First-principles data

r²SCAN run on cubic Cu (Fm-3m), interstitial boron atom at an extrinsic-type stacking fault lying in the (111) plane finished: net atomic charge of B from Bader analysis, lowest-energy site in the fault = -0.25 e, shortest interatomic distance from B at its lowest-energy position in the fault = 1.937 angstrom, Bader charge on B in the bulk-like region far from the fault = -0.25 e, shortest interatomic distance to B at a site far from the fault = 1.941 angstrom, ΔV_rel at a site remote from the fault plane = 10.3 Å3
r²SCAN run on cubic BN (F-43m), N-site vacancy (V_N), charge +1 (remark: the vacancy's electrons may be shared out unevenly) finished: q_Bader(B) averaged over 4 atoms 1.7 Å from the defect center = 1.88 e, q_Bader(N) averaged over 12 atoms 2.5 Å from the defect center = -2.21 e
r²SCAN run on cubic RuAl (Pm-3m), B interstitial (B_i), most stable site, B next to 2 Al and 4 Ru finished: Bader charge on B = -0.96 e, Bader atomic volume of boron = 9.0 Å3
r²SCAN on r²SCAN+rVV10 geometries run on O-covered Ir(111) (0.25 ML, fcc sites, 2×2), B atom (bonded to 3 H, and to 3 Ir of the surface) of intact adsorbed BH3, coverage 0.98 per nm² (remark: at best metastable, as a reacted form is lower) finished: Bader effective charge of boron in the ground state = 1.31 e, Bader charge on B in the core-hole state, including the charge of the hole = -0.24 e, gain in QTAIM electron population of the adsorbate due to the core hole (exaggerates the charge transfer) = 1.27
r²SCAN run on sinoite (Si2N2O), N-site vacancy complexed with a substitutional B impurity at the Si site (V_N–B_Si), charge 0, atom: B with 1 O at 1.38 Å and 2 N at 1.46 to 1.49 Å, part of the defect finished: ground-state partial charge on boron from Bader analysis = 2.28 e
r²SCAN run on beta-Si3N4, substitutional P impurity at the Si site complexed with a substitutional B impurity at the Si site (P_Si–B_Si), charge 0, atom: B with 4 N at 1.56 to 1.77 Å, part of the defect finished: ground-state partial charge on boron from Bader analysis = 2.22 e
r²SCAN run on GaN (P63mc), B on Ga's site at the I2 stacking fault on (0001), charge 0 finished: Bader charge on B at the site closest to the fault plane = 2.19 e, d_NN(B), site closest to fault plane = 1.668 angstrom, Bader charge on B in the bulk-like region far from the fault = 2.19 e, shortest interatomic distance to B at a site far from the fault = 1.668 angstrom, ΔV_rel at a site remote from the fault plane = -13.1 Å3
r²SCAN run on tetragonal TiAl (P4/mmm), B interstitial (B_i), most stable site, B next to 2 Al and 4 Ti (remark: run without spin, though r2SCAN would give the crystal moments) finished: Bader charge on B = -2.69 e, Bader atomic volume of boron = 16.8 Å3
RPBE run on hexagonal Co (P63/mmc), B_i migration, ferromagnetic, at the highest saddle for diffusion in three dimensions, B next to 3 Co finished: Bader charge on B = 0.03 e, Bader atomic volume of boron = 6.6 Å3, local magnetic moment on B = 0.11 μ_B, change in total magnetic moment relative to the perfect crystal = -2.1 μ_B
r²SCAN run on B atom occupying an W site in amorphous WN, mean over sites (remark: a learned potential made the glass) finished: Bader charge of B = 1.67 e, volume of the Bader basin of B = 4.1 Å3, magnetic moment of B = 0.0 μ_B, NN distance around B = 1.45 angstrom
r²SCAN run on α-quartz SiO2 (P3221), B on Si's site next to Ge on Si's site, charge -1, atom: B with 4 O at 1.47 to 1.49 Å, part of the defect finished: ground-state partial charge on boron from Bader analysis = 2.44 e
r²SCAN on r²SCAN+rVV10 geometries run on Ru(0001)-p(2×2)-O (θ = 1/4, hcp sites), B atom (bonded to 3 H, and to 3 Ru of the surface) of intact adsorbed BH3, coverage 0.99 per nm² (remark: at best metastable, as a reacted form is lower) finished: Bader effective charge of boron in the ground state = 1.13 e, Bader charge on B in the core-hole state, including the charge of the hole = -0.35 e, gain in QTAIM electron population of the adsorbate due to the core hole (exaggerates the charge transfer) = 1.11
r²SCAN run on B on Ta's site in amorphous Ta36Si14N50, mean over sites (remark: a learned potential made the glass) finished: Bader charge of B = 2.19 e, volume of the Bader basin of B = 2.3 Å3, magnetic moment of B = 0.0 μ_B, NN distance around B = 1.47 angstrom
r²SCAN on r²SCAN+rVV10 geometries run on clean NiSi(010) (Pnma setting, b the shortest axis), B atom (in BCl2; bonded to 2 Cl, and to 2 Si of the surface) of reacted BCl3 (split into BCl2 (on Ni and Si) and Cl (on Si)), coverage 0.89 per nm² (remark: the thin slab distorts; the surface is metastable, as it has a lower form; other products may be lower) finished: Bader effective charge of boron in the ground state = 0.53 e, Bader charge on B in the core-hole state, including the charge of the hole = -0.67 e, gain in QTAIM electron population of the adsorbate due to the core hole (exaggerates the charge transfer) = 1.38
r²SCAN on r²SCAN+rVV10 geometries run on unpassivated germanium (100) in the p(2×2) tilted-dimer structure, B atom (in BCl2; bonded to 2 Cl, and to Ge of the surface) of reacted BCl3 (split into BCl2 (on Ge) and Cl (on Ge)), coverage 0.78 per nm² (remark: other products may be lower) finished: Bader effective charge of boron in the ground state = 1.29 e